Be-doped rock-salt MgO (1 Be replacing Mg in 16 formula units), film orientation (001), biaxial strain +1%, space group Cm (No. 8), pseudocubic frame with a ≤ b / r2SCAN+rVV10 (remark: not checked against measurements; includes local shifts around the defects) / mean polar displacement of Mg along a: 0.019 Å / mean polar displacement of Mg along b: 0.019 Å / mean polar displacement of Mg along c: 0.016 Å / ionic polarization from formal charges: 11.9 μC/cm²
Be-doped rock-salt MgO (4 Be replacing Mg in 16 formula units), one quasi-random atomic arrangement, (111) film strained -1% along both in-plane directions, symmetry P1, pseudo-cubic axes a, b, c from shortest to longest / DFT (PBEsol) (remark: not checked against measurements; for one orientation of the dopants; includes local shifts around the defects) / mean polar displacement of Mg along a: 0.043 Å / mean polar displacement of Mg along b: 0.047 Å / mean polar displacement of Mg along c: 0.071 Å / ionic polarization from formal charges: 48.9 μC/cm²